DFT results

Q: What does PET-MAD-S 1.6 (machine-learned potential) give for ordered Zn0.5Cd0.5I2 (P2221)?
A: The bulk modulus B is 9 GPa.

Task: estimate the DFT-LDA result for Sc6Sb2PS3 (C2/m).
Answer: calculated band gap 0.00 eV

Q: What does optB86b-vdW give for NiAs-type IrSn (3 GPa) (remark: without LO-TO splitting)?
A: The highest optical phonon frequency at Γ is 180 cm^-1.

Task: estimate the optB86b-vdW+U result for CaNi4O8 (R-3m) ((0001) in-plane biaxial strain of +0.5%).
Answer: calculated band gap 0.53 eV

Q: What does PBEsol+DMFT give for NbRu5 (P-62m)?
A: The max. long-lived d moment (PM state) is 0.126 μB, the largest instantaneous d-shell magnetic moment is 1.714 μB and the ratio of the quasiparticle effective mass to the band mass is 1.185.

Q: What does MACE-MPA-0 (machine-learned potential) give for Hg7Se6Te (R3m) (keeping the Cd7Se6Te lattice) (remark: without LO-TO splitting)?
A: The highest optical phonon frequency at Γ is 161 cm^-1.

Task: estimate the HSE06 hybrid DFT result for ZrMoZn4 (F-43m) (remark: doubtful: it includes the strain energy of another functional's geometry).
Answer: ΔHf -0.16 eV per atom

Q: What does DFT-LDA give for YTiIr2Al (I-4m2)?
A: The near-Fermi-level density of states (DOS, window half-width ≈ 0.2 eV) is 0.772 states/eV per atom.

Q: What does rSCAN give for LaCaSi4 (P6/mmm)?
A: The near-Fermi-level density of states (DOS, window half-width ≈ 0.2 eV) is 0.485 states/eV per atom.

Task: estimate the HSE06 hybrid DFT result for InTaO4 (Cmmm) (+4.5% [010]/[100] shear strain).
Answer: calculated band gap 4.17 eV

Task: estimate the MACE-MPA-0 (machine-learned potential) result for RbCdClBr2 (P21/m).
Answer: volume per atom 34.6 Å³ per atom

Task: estimate the SCAN result for Li3N (Pm-3m) (remark: doubtful: it includes the strain energy of another functional's geometry).
Answer: ΔHf -0.43 eV per atom
Experiment gives Li3N (P6/mmm) a formation enthalpy of -164.56 kJ/mol, or -0.42639 eV/atom (298 K).